Formula & Space group & Case & Functional & Remark & Result \\
\hline
Na₂AgPS₄ & I-4 & - & PET-MAD-S 1.6 (machine-learned potential) & - & formation energy -0.81 eV per atom \\
Mn₅Ni & Amm2 & - & MEAM (force field) & - & min. optical phonon freq. at Γ (imag. as negative) 85.38 cm-1 \\
Pb₃Hg₅Se₈ & P3m1 & - & PET-OMAD-S (machine-learned potential) & - & mean atomic volume 32.0 Å³/atom \\
Y2Au2ZnHg2 & P1 & - & HSE06 hybrid DFT & - & calculated bandgap 0.00 eV \\
GaBr₂I & P6₃/mmc & - & HSE06 hybrid DFT & - & formation energy -0.38 eV per atom \\
Rb₂SBr₄ & I4/mmm & shear strain of +4.5% between the [100] and [001] directions & HSE06 hybrid DFT & - & calculated bandgap 3.13 eV \\
C18H12N6NiS4 & P-1 & at 2 GPa & r²SCAN+D3(BJ) & - & maximum first-shell bond length around carbon 1.402 Å; dilatation ΔV/V -9.043 % \\
In3PAs2 & I-4m2 & - & GGA-PBEsol & - & mean atomic volume 27.3 Å³/atom \\
ordered W₀.₂₅Mo₀.₇₅N & C2/m & - & SevenNet-0 (machine-learned potential) & - & B0 351 GPa \\
2H-LiTaS2 & P63/mmc & - & optB88-vdW & - & calculated bandgap 0.78 eV \\
beta-Mn-type Mo₃Al₂C & - & +1.5% isotropic strain within the (110) plane & r2SCAN meta-GGA & - & electronic DOS in a window of about ±0.4 eV centered on the Fermi energy 0.620 states/eV per atom; strain energy per atom 5.969 meV per atom; half-trace of the in-plane stress tensor (compression negative) 4.952 GPa \\
C₁₂H₁₂Cl₄AuN₂ & P-1 & under an applied pressure of 0.5 GPa & DFT-LDA & - & electronic DOS in a window of about ±0.4 eV centered on the Fermi energy 0.119 states/eV per atom \\
CO2 & Pa-3 & at 3 GPa & HSE06+D3 & - & calculated bandgap 8.86 eV \\
C3H5AuFN & P21/m & - & rVV10 & - & conduction-band effective mass 1.66 m0 \\
Ti₂Cr₆C₄AsP₃ & Cm & - & r2SCAN meta-GGA & doubtful & volumetric mass density 5.557 g cm⁻³; ⟨dNN⟩ 2.157 Å; length of lattice vector a 22.62 Å; lattice parameter b 3.146 Å; unit-cell parameter c 5.391 Å; β (conventional cell) 103.7 degrees \\
CdHg3S4 & Pc & - & GGA-PBEsol & - & mean atomic volume 25.3 Å³/atom \\
MoV3O8 & P2/m & - & GGA-PBEsol & - & formation energy -2.35 eV per atom \\
Ta2V3W & R-3m & +2% biaxial strain in the (11-20) plane & PET-OMAD-S (machine-learned potential) & - & mean atomic volume 15.5 Å³/atom \\
ordered GeS₀.₅Se₀.₅ & R3m & - & DFT-LDA & - & B0 46 GPa \\
Ru₃Pt₂Ag & Cm & -0.5% isotropic strain within the (001) plane & r2SCAN meta-GGA & - & maximum first-shell bond length around platinum 2.836 Å; strain along the (001) plane normal 0.377 % \\
TiPt₂Al₅ & I4/mmm & [100] axis strained uniaxially by +2.4% & HSE06 hybrid DFT & - & calculated bandgap 0.00 eV \\
WNiCoCu & F-43m & constrained to the WRhCoCu lattice & r2SCAN meta-GGA & - & avg. Fermi velocity vF 3.056 10⁵ m/s; near-EF spin polarization 24.12 % \\
ordered Ir₃Sn₀.₅Ge₀.₅ & P4/nbm & - & r2SCAN meta-GGA & - & formation energy -0.01 eV per atom \\
LiLa₂CuO₂S₂ & P-4m2 & - & PBEsol+U & - & hole effective mass mh* harmonically averaged over directions 0.663 m0 \\